Computed values

bixbyite indium oxide, In vacancy, charge +2, spin 3/2, on the In site with 6 O at a mean 2.19 Å, about C2 symmetry, nucleus: In with 6 O at 2.13 to 2.23 Å, 2.18 Å from the atom with the most spin, mean of 2 alike by r²SCAN on HSE06 geometries (remark: a lower, rearranged state exists; the state is in doubt; the ground state is unsure; the isotropic part lacks core polarization) => isotropic part of the ¹¹⁵In hyperfine interaction -33.6 MHz, ¹¹⁵In anisotropic HF coupling A_aniso (A∥ = A_iso + 2A_aniso) -0.74 MHz